Simulation summary

We ran DFT (r2SCAN) on an O atom (bonded to 4 Zn; 2.55 Å from the defect) at an O vacancy with one H 2.6 Å away (charge -1; as H on metal; the missing O was bonded to 1 Ga and 2 Zn; the metals nearest to the vacant site are Zn at 1.4 Å, Zn at 1.5 Å, Zn at 1.8 Å, Ga at 2.5 Å and Zn at 2.9 Å) in a-GaZnO (Ga:Zn = 1:5) (remark: not checked against measurements; a learned potential made the glass; it may ionize in a larger cell; metals trap two of the electrons, and in HSE06 such forms are almost never as stable as charge +1; without the cell's charged background, about 0.2 eV higher per unit of positive charge; with the core hole its sign may differ) and found that its initial-state chemical shift of the O 1s binding energy from its mean in the defect-free film is -0.37 eV and its initial-state O 1s core-level binding energy shift relative to the same atom in the defect-free structure is -0.35 eV.